DFT results

r2SCAN gives Rb3KIn4Bi4H4 [R3m] (remark: doubtful: the gap is so narrow that the bands may be inverted) an effective mass of electrons of 0.02 m0.
PBEsol predicts that K2ScTlF6 [R3] has a direction-averaged hole mass mh (harmonic mean) of 3.417 m0.
PET-OMat-S (machine-learned potential) gives Mn5Fe2Pt7 [P4/mmm] (remark: not the ground state; without LO-TO splitting) a highest Γ-point phonon frequency of 241 1/cm.
r2SCAN+D3(BJ) predicts that RhSeSO8 [Cm] has a magnetic moment per atom of 0.09 μB per atom.
WC predicts that AlB2-type VB2 [P6/mmm] (-2.4% biaxial strain in the (0001) plane) (remark: without LO-TO splitting) has a highest Γ-point phonon frequency of 1025 1/cm.
B3PW91 gives MgAs2 [Cmce] a calculated band-gap energy of 0.82 eV.
HSE06 gives Au2ScAsSe4 [I-4] a calculated band-gap energy of 1.22 eV.
LDA (VWN) gives MgPb3S2SeTe [I4mm] a calculated band-gap energy of 0.72 eV.
SevenNet-l3i5 (machine-learned potential) predicts that Zr2CrMnCo2 [Cmcm] (+1.5% biaxial strain in the (100) plane) has an atomic volume of 14.5 Å3/atom.
PET-OMAD-S+D3(BJ) (machine-learned potential) predicts that Cd6S2SeTe3 [Cm] has a Hill shear modulus of 13.86 GPa, a VRH Young's modulus of 38.18 GPa, a Voigt-Reuss-Hill Poisson ratio ν_VRH of 0.378, a longitudinal acoustic velocity (polycrystalline average) of 3.492 km s⁻¹, a polycrystalline shear wave velocity of 1.549 km s⁻¹ and a Debye temperature derived from elastic moduli of 169.9 K.
r2SCAN gives GaAl3P2As2 [Amm2] (-1.6% biaxial strain in the (010) plane) a strain energy per atom of 6.151 meV per atom and a half-trace of the in-plane stress tensor (compression negative) of -2.882 GPa.
HSEsol gives NaBi2TaO6 [R3] (R3 order with 50% unlike pairs) (remark: doubtful: it includes the strain energy of another functional's geometry) a configurational energy relative to the ordered R3 structure containing 100% unlike pairs of 29.92 meV per atom.
optB86b-vdW predicts that TaTi2Se6 [C2/m] (-3.6% biaxial strain in the (001) plane) has a near-Fermi-level density of states (DOS, window half-width ≈ 0.2 eV) of 0.444 states/eV per atom.
PBEsol gives Hf3ZrN4 [Pm-3m] an atomic volume of 11.4 Å3/atom.
r2SCAN predicts that Mg3Y3Au2Cu [P-62m] (+2.4% biaxial strain in the (11-20) plane) has an atomic volume of 22.7 Å3/atom.
r2SCAN gives Nb2Rh2AlSb [I-42d] a Debye temperature derived from elastic moduli of 382.4 K.